First-principles data

MnFe2Pt2Ni5 [P4mm]; revTPSS; total magnetic moment per atom: 1.27 μB/atom
FePtCu [Imm2], parallel (FM) spin order; LDA; total magnetic moment per atom: 1.02 μB/atom